Simulation summary

CH3O-covered Si-terminated C54-TiSi2(111), 1.36 nm² cell by rev-vdW-DF2 (remark: not checked against measurements; the surface itself rearranges) => mean formation energy per adsorbate (2.9 per nm², against CH4(g), H2O(g) and H2(g)) -0.05 eV, mean formation energy per adsorbate (5.9 per nm², against CH4(g), H2O(g) and H2(g)) -0.01 eV, mean formation energy per adsorbate (7.3 per nm², against CH4(g), H2O(g) and H2(g)) 0.04 eV, mean formation energy per adsorbate (8.1 per nm², against CH4(g), H2O(g) and H2(g)) 0.06 eV, mean formation energy per adsorbate (8.8 per nm², against CH4(g), H2O(g) and H2(g)) 0.09 eV
(CH3)3CN adlayer on Al-terminated Al3Ta(110), 1.4 nm² cell by optB88-vdW//rev-vdW-DF2 (remark: not checked against measurements; the surface itself rearranges; may be far too high, as forms that rebuild the surface were set aside) => mean formation energy per adsorbate (5.0 per nm², against CH4(g), NH3(g) and H2(g)) 2.99 eV
adsorbed SiCl on the (111) surface of platinum, 1.29 nm² cell by r2SCAN+rVV10//rev-vdW-DF2 (remark: the surface itself rearranges; at best metastable in rev-vdW-DF2) => mean formation energy per adsorbate (8.6 per nm², against SiH4(g), HCl(g) and H2(g)) -2.92 eV, mean formation energy per adsorbate (9.3 per nm², against SiH4(g), HCl(g) and H2(g)) -2.70 eV
adsorbed (CH3)3CN on the (111) surface of molybdenum, 1.55 nm² cell by optB88-vdW//rev-vdW-DF2 (remark: not checked against measurements) => mean formation energy per adsorbate (4.5 per nm², against CH4(g), NH3(g) and H2(g)) 2.04 eV
an adlayer of atomic Si on Si-terminated NbSi2(10-12), 1.53 nm² cell by optB88-vdW//rev-vdW-DF2 (remark: not checked against measurements; at best metastable in rev-vdW-DF2) => mean formation energy per adsorbate (15.6 per nm², against SiH4(g) and H2(g)) 0.01 eV
an adlayer of atomic Cl on Al-terminated Al3Ti(110), 1.4 nm² cell by RPBE//rev-vdW-DF2 (remark: not checked against measurements; the surface itself rearranges; at best metastable in rev-vdW-DF2; lies above a mixture of thinner and denser layers in rev-vdW-DF2) => mean formation energy per adsorbate (7.1 per nm², against Cl2(g)) -1.88 eV
atomic Si on the Si-terminated Mo3Si(110) surface, 1.35 nm² cell by r2SCAN+rVV10//rev-vdW-DF2 (remark: not checked against measurements) => mean formation energy per adsorbate (17.7 per nm², against SiH4(g) and H2(g)) -0.10 eV
an adlayer of atomic F on Cu(111), 0.9 nm² cell by optB88-vdW//rev-vdW-DF2 => mean formation energy per adsorbate (1.1 per nm², against F2(g)) -2.93 eV, mean formation energy per adsorbate (4.4 per nm², against F2(g)) -2.92 eV, mean formation energy per adsorbate (6.7 per nm², against F2(g)) -2.88 eV, mean formation energy per adsorbate (8.9 per nm², against F2(g)) -2.83 eV, mean formation energy per adsorbate (11.1 per nm², against F2(g)) -2.72 eV, mean formation energy per adsorbate (13.3 per nm², against F2(g)) -2.55 eV
adsorbed CN on the (10-11) surface of ruthenium, 0.93 nm² cell by optB88-vdW//rev-vdW-DF2 => mean formation energy per adsorbate (9.7 per nm², against CH4(g), NH3(g) and H2(g)) 2.05 eV, mean formation energy per adsorbate (10.8 per nm², against CH4(g), NH3(g) and H2(g)) 2.26 eV
overlayer of OH species on the ScSi(010) slab terminated by both Sc and Si atoms (bulk axes c < a < b), 1.16 nm² cell by rev-vdW-DF2 (remark: not checked against measurements; the surface itself rearranges; may be far too high, as forms that rebuild the surface were set aside) => mean formation energy per adsorbate (14.6 per nm², against H2O(g) and H2(g)) -1.38 eV, mean formation energy per adsorbate (15.5 per nm², against H2O(g) and H2(g)) -1.29 eV
overlayer of OH on Si-terminated TiSi(210) (b < c < a setting), 0.97 nm² cell by RPBE//rev-vdW-DF2 (remark: not checked against measurements; the surface itself rearranges) => mean formation energy per adsorbate (16.4 per nm², against H2O(g) and H2(g)) -0.39 eV
CHC adlayer on Si-terminated RhSi(011), MnP structure type, axes chosen so that b < a < c, 1.58 nm² cell by r2SCAN+rVV10//rev-vdW-DF2 (remark: not checked against measurements; the surface itself rearranges) => mean formation energy per adsorbate (6.3 per nm², against CH4(g) and H2(g)) 4.08 eV, mean formation energy per adsorbate (10.7 per nm², against CH4(g) and H2(g)) 4.37 eV
an adlayer of SiH3 on Si-terminated CoSi2(111), 1.12 nm² cell by rev-vdW-DF2 (remark: not checked against measurements) => mean formation energy per adsorbate (0.9 per nm², against SiH4(g) and H2(g)) -0.88 eV, mean formation energy per adsorbate (1.8 per nm², against SiH4(g) and H2(g)) -0.89 eV, mean formation energy per adsorbate (2.7 per nm², against SiH4(g) and H2(g)) -0.85 eV, mean formation energy per adsorbate (3.6 per nm², against SiH4(g) and H2(g)) -0.81 eV, mean formation energy per adsorbate (4.5 per nm², against SiH4(g) and H2(g)) -0.78 eV, mean formation energy per adsorbate (5.4 per nm², against SiH4(g) and H2(g)) -0.72 eV
atomic H adlayer on Si-terminated TaSi2(10-12), 1.53 nm² cell by optB88-vdW//rev-vdW-DF2 (remark: not checked against measurements) => mean formation energy per adsorbate (0.7 per nm², against H2(g)) -0.33 eV, mean formation energy per adsorbate (2.0 per nm², against H2(g)) -0.32 eV, mean formation energy per adsorbate (3.9 per nm², against H2(g)) -0.23 eV, mean formation energy per adsorbate (7.9 per nm², against H2(g)) -0.19 eV, mean formation energy per adsorbate (9.8 per nm², against H2(g)) -0.19 eV, mean formation energy per adsorbate (13.8 per nm², against H2(g)) -0.19 eV
carbon adatom layer on the NiSi(111) surface exposing both nickel and silicon, 1.16 nm² cell by optB88-vdW//rev-vdW-DF2 (remark: not checked against measurements; lies above a mixture of thinner and denser layers in rev-vdW-DF2) => mean formation energy per adsorbate (3.5 per nm², against CH4(g) and H2(g)) 2.02 eV
adsorbed SiH3 on the (111) surface of nickel, 0.85 nm² cell by optB88-vdW//rev-vdW-DF2 (remark: not checked against measurements) => mean formation energy per adsorbate (1.2 per nm², against SiH4(g) and H2(g)) -1.51 eV, mean formation energy per adsorbate (2.4 per nm², against SiH4(g) and H2(g)) -1.49 eV, mean formation energy per adsorbate (3.5 per nm², against SiH4(g) and H2(g)) -1.43 eV, mean formation energy per adsorbate (4.7 per nm², against SiH4(g) and H2(g)) -1.31 eV
an adlayer of atomic C on Si-terminated PtSi(011) (axes b < a < c), 1.58 nm² cell by rev-vdW-DF2 (remark: not checked against measurements) => mean formation energy per adsorbate (0.6 per nm², against CH4(g) and H2(g)) 3.39 eV, mean formation energy per adsorbate (2.5 per nm², against CH4(g) and H2(g)) 3.12 eV, mean formation energy per adsorbate (5.1 per nm², against CH4(g) and H2(g)) 3.10 eV
atomic carbon adsorbed as a layer on Rh(211), 1.07 nm² cell by optB88-vdW//rev-vdW-DF2 (remark: the surface itself rearranges) => mean formation energy per adsorbate (5.6 per nm², against CH4(g) and H2(g)) 1.41 eV, mean formation energy per adsorbate (7.5 per nm², against CH4(g) and H2(g)) 1.48 eV, mean formation energy per adsorbate (9.4 per nm², against CH4(g) and H2(g)) 1.52 eV, mean formation energy per adsorbate (11.2 per nm², against CH4(g) and H2(g)) 1.62 eV, mean formation energy per adsorbate (13.1 per nm², against CH4(g) and H2(g)) 1.81 eV
I adlayer on CsCl-type RuSi (110) with a mixed Ru–Si termination, 0.97 nm² cell by r2SCAN+rVV10//rev-vdW-DF2 (remark: not checked against measurements) => mean formation energy per adsorbate (7.2 per nm², against I2(g)) -1.27 eV, mean formation energy per adsorbate (8.2 per nm², against I2(g)) -1.12 eV
adsorbed (CH3)3CN on the (110) surface of tungsten, 1.14 nm² cell by optB88-vdW//rev-vdW-DF2 (remark: not checked against measurements; the surface itself rearranges; a forced packing, past saturation) => mean formation energy per adsorbate (4.4 per nm², against CH4(g), NH3(g) and H2(g)) 1.61 eV
adlayer of atomic Si on Mo/Si-terminated tetragonal MoSi2(110), 1.25 nm² cell by rev-vdW-DF2 (remark: not checked against measurements; at best metastable in rev-vdW-DF2) => mean formation energy per adsorbate (15.2 per nm², against SiH4(g) and H2(g)) -0.34 eV, mean formation energy per adsorbate (16.0 per nm², against SiH4(g) and H2(g)) -0.29 eV, mean formation energy per adsorbate (16.8 per nm², against SiH4(g) and H2(g)) -0.21 eV
bromine adatom layer on the HfN(100) surface exposing both hafnium and nitrogen, 1.03 nm² cell by rev-vdW-DF2 (remark: not checked against measurements; a forced packing, past saturation; the program warned about an electronic state) => mean formation energy per adsorbate (9.7 per nm², against Br2(g)) -2.15 eV
an adlayer of atomic H on Al/Ni-terminated NiAl(110), 0.94 nm² cell by r2SCAN+rVV10//rev-vdW-DF2 (remark: not checked against measurements; the surface itself rearranges) => mean formation energy per adsorbate (21.3 per nm², against H2(g)) -0.08 eV, mean formation energy per adsorbate (23.4 per nm², against H2(g)) -0.02 eV
chlorine adatom layer on the RhAl(110) surface exposing both aluminum and rhodium, 1.01 nm² cell by optB88-vdW//rev-vdW-DF2 (remark: not checked against measurements) => mean formation energy per adsorbate (1.0 per nm², against Cl2(g)) -2.14 eV, mean formation energy per adsorbate (3.0 per nm², against Cl2(g)) -2.16 eV, mean formation energy per adsorbate (4.0 per nm², against Cl2(g)) -2.19 eV, mean formation energy per adsorbate (5.9 per nm², against Cl2(g)) -2.10 eV, mean formation energy per adsorbate (6.9 per nm², against Cl2(g)) -2.02 eV, mean formation energy per adsorbate (7.9 per nm², against Cl2(g)) -2.00 eV
CH3O* on Si-terminated IrSi(011) (axis setting b < a < c), 1.57 nm² cell by RPBE//rev-vdW-DF2 (remark: not checked against measurements; the surface itself rearranges) => mean formation energy per adsorbate (6.4 per nm², against CH4(g), H2O(g) and H2(g)) 0.75 eV, mean formation energy per adsorbate (7.6 per nm², against CH4(g), H2O(g) and H2(g)) 1.03 eV, mean formation energy per adsorbate (8.9 per nm², against CH4(g), H2O(g) and H2(g)) 1.23 eV, mean formation energy per adsorbate (10.2 per nm², against CH4(g), H2O(g) and H2(g)) 1.44 eV
CN overlayer on Al3Sc(111) with both Al and Sc exposed, 1.16 nm² cell by rev-vdW-DF2 (remark: not checked against measurements; the surface itself rearranges; at best metastable in rev-vdW-DF2; may be far too high, as forms that rebuild the surface were set aside) => mean formation energy per adsorbate (10.3 per nm², against CH4(g), NH3(g) and H2(g)) 2.32 eV
nitrogen adatom layer on the aluminum-terminated (001) surface of θ-CuAl2, 1.46 nm² cell by r2SCAN+rVV10//rev-vdW-DF2 (remark: not checked against measurements; the surface itself rearranges; lies above a mixture of thinner and denser layers in rev-vdW-DF2) => mean formation energy per adsorbate (2.7 per nm², against N2(g)) -1.79 eV, mean formation energy per adsorbate (5.5 per nm², against N2(g)) -1.83 eV, mean formation energy per adsorbate (8.2 per nm², against N2(g)) -1.87 eV, mean formation energy per adsorbate (11.6 per nm², against N2(g)) -1.79 eV, mean formation energy per adsorbate (12.3 per nm², against N2(g)) -1.71 eV, mean formation energy per adsorbate (13.0 per nm², against N2(g)) -1.66 eV
atomic W adlayer on Si-terminated tetragonal WSi2(112), 1.24 nm² cell by rev-vdW-DF2 (remark: not checked against measurements; the surface itself rearranges; at best metastable in rev-vdW-DF2; lies above a mixture of thinner and denser layers in rev-vdW-DF2) => mean formation energy per adsorbate (6.4 per nm², against W(s)) 1.10 eV
CH2CHCH2 overlayer on IrAl(110) with both Al and Ir exposed, 1.02 nm² cell by rev-vdW-DF2 (remark: not checked against measurements) => mean formation energy per adsorbate (1.0 per nm², against CH4(g) and H2(g)) 1.93 eV, mean formation energy per adsorbate (2.0 per nm², against CH4(g) and H2(g)) 1.89 eV, mean formation energy per adsorbate (2.9 per nm², against CH4(g) and H2(g)) 1.97 eV, mean formation energy per adsorbate (3.9 per nm², against CH4(g) and H2(g)) 2.01 eV, mean formation energy per adsorbate (4.9 per nm², against CH4(g) and H2(g)) 2.43 eV, mean formation energy per adsorbate (7.8 per nm², against CH4(g) and H2(g)) 3.37 eV
NH2 adlayer on Si-terminated Mo5Si3(110), 1.01 nm² cell by rev-vdW-DF2 (remark: not checked against measurements) => mean formation energy per adsorbate (1.0 per nm², against NH3(g) and H2(g)) -1.24 eV, mean formation energy per adsorbate (4.0 per nm², against NH3(g) and H2(g)) -0.99 eV, mean formation energy per adsorbate (6.0 per nm², against NH3(g) and H2(g)) -0.82 eV, mean formation energy per adsorbate (8.0 per nm², against NH3(g) and H2(g)) -0.63 eV, mean formation energy per adsorbate (14.9 per nm², against NH3(g) and H2(g)) -0.03 eV
an adlayer of SiF on Ni-terminated δ-Ni2Si(100) (axes b < a < c), 1.05 nm² cell by optB88-vdW//rev-vdW-DF2 (remark: not checked against measurements; the surface itself rearranges; at best metastable in rev-vdW-DF2) => mean formation energy per adsorbate (15.3 per nm², against HF(g), SiH4(g) and H2(g)) -1.12 eV
adlayer of TiCp on Al-terminated γ-TiAl(110), 1.83 nm² cell by rev-vdW-DF2 (remark: not checked against measurements) => mean formation energy per adsorbate (2.7 per nm², against Ti(s), CH4(g) and H2(g)) 3.84 eV